Simulation summary

compound; symmetry; case; method; average lattice parameter a referred to the host unit cell [Å]; mean cell parameter c, normalised to the host cell [Å]
aluminum nitride (AlN); #186; ordered Sb-for-N substitution (1 per 8 N sites), B4 parent lattice, cell formula Al8N7Sb, cell symmetry P3m1, total charge 0; DFT (PBEsol); 3.266; 5.242